DFT results

In [Cmcm]; PET-OMAD-S (machine-learned potential) (remark: doubtful: it relaxed to a cell whose proportions differ from the given one's by over 8%); energy relative to the I4/mmm structure: 10.66 meV/atom